We ran RPBE//rev-vdW-DF2 on Al(CH₃)₂Cl(ads) → Al(CH₃)₂(ads) + Cl(ads) on Al₃Ti(110) (Al termination, I precoverage 6.4 nm⁻²) (cell cross-section 1.4 nm^2) (remark: the surface itself rearranges; the layer rearranges into a lower form than its reference; an adsorbed state may be short-lived; the layer has a lower arrangement that the search missed; the saddle has no imaginary mode on a rigid slab; counts from the reactant's rearranged layer; the top may be too high, as its layer is in a higher form than the reactant's; the reactant is unbound in this method, so this means little) and found that its transition-state energy relative to the adsorbed reactant is 0.94 eV.
We ran transition-state theory on HSE06-D3(BJ)//r2SCAN+rVV10 on the reaction CoCp(CO)2 → Co(C5H5)(CO)* + CO (neutral ligand's displacement) on α-cristobalite SiO₂(101) with 4.9 single Si-OH groups per nm² (periodic surface cell, 1.63 nm²) (remark: not checked against measurements; the products lie above the transition state) and found that its log10 of the gas-surface reaction rate in s⁻¹ per free site at a reactant gas pressure of 1 Torr and 100 °C is -13.0, its log10 of the gas-surface reaction rate in s⁻¹ per free site at a reactant gas pressure of 1 Torr and 200 °C is -10.1, its log10 of the gas-surface reaction rate in s⁻¹ per free site at a reactant gas pressure of 1 Torr and 300 °C is -8.1, its log10 of the gas-surface reaction rate in s⁻¹ per free site at a reactant gas pressure of 1 Torr and 400 °C is -6.8, its log₁₀ of the first-order rate constant for reaction from the adsorbed state, in s⁻¹, at 100 °C is -10.3 and its log₁₀ of the first-order rate constant for reaction from the adsorbed state, in s⁻¹, at 200 °C is -5.3.
When the reaction O-H* + AlBr3 → O-AlBr2* + HBr (first ligand exchange) on hydroxylated monoclinic HfO2(-111), with 2.3 terminal OH and 2.3 bridging OH per nm² (1.31 nm² cell) is calculated with HSE06-D3(BJ)//r2SCAN+rVV10 (remark: not checked against measurements), the E(separated products) − E(separated reactants) at the best site found is -2.33 eV.
When the aqueous reaction Al(OH)₂(H₂O)-OSi(OH)₃ + HBr (Al–O cleavage, Al silicate cluster model) (with 3 extra waters treated explicitly, 1 mol L⁻¹ preassembled etchant, metal first coordinates the incoming group) is calculated with ωB97M-V/SMD//B3LYP-D4 (remark: this method missed its lab check; includes the metal's uptake of water; the metal may hold too few waters; forms with a further bridge, which can be much lower, were left out), the Gibbs free energy of association of the separated reactants into the reactant complex at 25 °C is -41.5 kJ mol⁻¹.
When an In atom (bonded to 6 O; 2.77 Å from the defect) at interstitial H (charge +1; as a hydroxyl; nearest metals Ga at 2.4 Å, Ga at 2.7 Å, In at 2.8 Å, In at 2.8 Å and In at 2.8 Å) in amorphous In-Ga oxide (In:Ga = 1:1) is calculated with r2SCAN meta-GGA (remark: not checked against measurements; a learned potential made the glass; without the cell's charged background, about 0.2 eV higher per unit of positive charge; with the core hole its sign may differ), the initial-state contribution to the In 1s binding energy shift from the average over In atoms in the defect-free film is 0.26 eV and the In 1s binding energy shift without final-state effects, relative to the same atom in the absence of the defect is 0.31 eV.
When an intermediate in the gas-phase ligand-exchange reaction InF₃ + SnCl₄ → InClF₂ + SnCl₃F (total spin 0, having both the existing and the new bonds) is calculated with PBE0-D3(BJ)//ωB97X-D3(BJ) (remark: not checked against measurements), the relative enthalpy at 298 K (vs. separated reactants) is -86.3 kJ mol⁻¹.
When SiH₃Cl adsorbed on Si-terminated CoSi₂(111) precovered with 3.4 ethylcyclopentadienyl (EtCp) per nm² (cell cross-section 1.49 nm^2) is calculated with r2SCAN+rVV10//rev-vdW-DF2 (remark: the same calculation in rev-vdW-DF2 missed its lab check on clean surfaces; the layer has a lower arrangement that the search missed), the adsorption energy (negative values indicate binding) is -0.35 eV.
We ran rev-vdW-DF2 + harmonic transition-state theory on S in-diffusion at the ferromagnetic Co(0001) surface (S at 2.1 atoms/nm², initial state the most stable surface site, final state the most stable site 2.15–4.3 Å beneath the surface) (remark: not checked against measurements; the saddle leads to a state with a displaced host atom) and found that its rate constant at 200 °C expressed as log₁₀(k/s⁻¹) is -38.1, its rate constant at 300 °C expressed as log₁₀(k/s⁻¹) is -29.2 and its rate constant at 400 °C expressed as log₁₀(k/s⁻¹) is -23.0.
We ran HSE06 hybrid DFT on a B-site vacancy next to Be incorporated on the B sublattice in zinc blende BN (lowest-energy configuration for each charge state) (remark: the pair may not be bound; not checked against measurements) and found that its change in charged-state formation energy at EF = VBM, q = -2, hydrostatic ΔV/V = -1.5% is 178 meV, its change in charged-state formation energy at EF = VBM, q = -2, hydrostatic ΔV/V = +1.5% is -189 meV, its change in defect formation energy at -2% biaxial strain in the (001) plane, most favorable orientation, charge state -2, Fermi level at the VBM is -53 meV, its change in defect formation energy at +2% biaxial strain in the (001) plane, most favorable orientation, charge state -2, Fermi level at the VBM is -894 meV, its change in defect formation energy at -1% strain under uniaxial stress along [110] for charge state -2, most favorable orientation, Fermi level at the VBM is -65 meV and its change in defect formation energy at +1% strain under uniaxial stress along [110] for charge state -2, most favorable orientation, Fermi level at the VBM is -260 meV.
We ran HSE06 hybrid DFT on Cr on Ta's site in Aurivillius-phase SrBi2Ta2O9 in Cmc21 (remark: less sure for a partly filled d or f shell; the host's gap is unsure; this method missed its lab check) and found that its (+/0) donor level above the valence band is 0.65 eV and its (+/0) donor level below the conduction band is 3.11 eV.
We ran rev-vdW-DF2 on adsorbed AlF on Al-terminated NiAl(100) and found that its d_min(Al_ads-Al_surf) is 2.67 angstrom and its adsorbate Al–F bond length is 1.67 angstrom.
When Sc substituting for Al paired with an N vacancy at the 180° domain wall on (213̄0) in wurtzite AlN (stepped IDB* (a kink each 2½ cells), propagating through movement of those kinks, net defect charge +1, defect coordinates (0.333, 0.667, 0) and (-0.333, 0.333, 0) referred to the cell of the nonpolar parent phase, one defect in each 123 Å² of wall) is calculated with r2SCAN+rVV10 (remark: not checked against measurements), the pristine-wall migration barrier for the same area of wall is 1.518 eV.
When Y on Ga's site in beta-Ga2O3 in C2/m (octahedral Ga site, neutral) is calculated with HSE06 (partly with r2SCAN force constants) + T-matrix (remark: not checked against measurements), the f_res,min from the phonon scattering phase shifts, sharp or broad resonance is 2.7 THz.
When the aqueous cleavage of the Si-N bond of Si(NHSiH3)2(NH2)-NH2 (a cluster model of silicon nitride) by H3PO4 (3 further explicit waters, etchant at 1 mol/L, associative path) is calculated with ωB97M-V/C-PCM//B3LYP-D4 (remark: this method missed its lab check; no saddle was found, so a constrained structure stands in for it), the G_rel of the 1st TS (forming Si–O bond, 25 °C, zero at separated reactants) is 15.4 kJ mol⁻¹.
When tetragonal (P42/nmc) Hf0.5Zr0.5O2 with Sc on 6.25% of the cation sites and P on 6.25% of the cation sites (stress-free, one quasi-random Hf14Zr14Sc2P2O64 cell) is calculated with r2SCAN+rVV10 (remark: this method missed its lab check; the tetragonal cell is distorted, and is tetragonal only on average), the energy difference from the polar Pca2_1 phase, E − E(Pca2_1) is -89.4 meV per formula unit.
When missing O atom near the interface of amorphous HfO₂ with amorphous Al₂O₃ (a-HfO₂ side, 5.5 Å from interface 1, site with 3 Hf nearest neighbors) is calculated with HSE06 hybrid DFT (remark: one site in one model; a metastable level; not converged with the cell's size; this method missed its lab check; includes rebonding), the vertical defect level above the valence band edge of amorphous HfO₂, charge state +1 to 0 is 5.60 eV, the Franck-Condon relaxation energy in charge state 0 after the vertical transition from +1 is 1.45 eV, the vertical defect level above the valence band edge of amorphous HfO₂, charge state 0 to +1 is 3.06 eV, the Franck-Condon relaxation energy in charge state +1 after the vertical transition from 0 is 1.10 eV and the configuration-coordinate difference ΔQ between the +1 and 0 charge states is 26.2 amu^½ Å.